Computed values

r²SCAN+rVV10 gives one Ti atom on free-standing graphene with a divacancy whose 4 rim atoms are alternately substituted by N and O (at the transition state for passing through) (remark: the spin state depends on the k-mesh) a Hirshfeld spin population of Ti, N↑ − N↓ of 1.64 μ_B and a net spin moment of 2 μ_B.